Calculated properties

We ran DFT (r2SCAN) on InGdO3 (P6_3cm, No. 185) and found that its mean free path above which phonons carry half of the heat at room temperature (Boltzmann transport, r²SCAN) is 132.7 nm, its four-phonon contribution to the total scattering rate of heat-carrying phonons at room temperature (BTE, r2SCAN) is 4.0 % and its lattice thermal conductivity enhancement on isotopic purification at room temperature (r2SCAN) is 1.58 %.
When BaMn2As2 (P-3m1) is calculated with DFT (r2SCAN), the mean free path above which phonons carry half of the heat at room temperature (Boltzmann transport, r²SCAN) is 46.4 nm and the four-phonon contribution to the total scattering rate of heat-carrying phonons at room temperature (BTE, r2SCAN) is 5.6 %.
We ran DFT (r2SCAN) on CrYO3 (Pnma, No. 62) and found that its mean free path above which phonons carry half of the heat at room temperature (Boltzmann transport, r²SCAN) is 64.4 nm and its four-phonon contribution to the total scattering rate of heat-carrying phonons at room temperature (BTE, r2SCAN) is 5.3 %.
We ran DFT (r2SCAN) on SnAgF6 (P-1, No. 2) and found that its mean free path above which phonons carry half of the heat at room temperature (Boltzmann transport, r²SCAN) is 9.7 nm and its four-phonon contribution to the total scattering rate of heat-carrying phonons at room temperature (BTE, r2SCAN) is 23.0 %.